{"formula": "SnSeS", "sg": "Pc", "case": "2 + 2 superlattice", "xc": "HSE", "mean distance from S to its 2 nearest neighbours [Å]": 2.408, "mean distance from Se to its 2 nearest neighbours [Å]": 2.532}
{"formula": "Ge1 S1 Se1", "sg": "P21/c", "case": "2/2 superlattice", "xc": "HSE06+D3", "mean distance from S to its 2 nearest neighbours [Å]": 2.225, "mean distance from Se to its 2 nearest neighbours [Å]": 2.357}